{"compound": "Al2Ni2FeMnTi2", "space_group": "No. 115", "method": "MACE-MPA-0 (machine-learned potential)", "remark": "without LO-TO splitting", "highest Γ-point phonon frequency [cm-1]": 322}
{"compound": "C6H6In2F2O4", "space_group": "P-1", "system": "at 0.5 GPa", "method": "rVV10", "CBM effective mass [m0]": 0.96}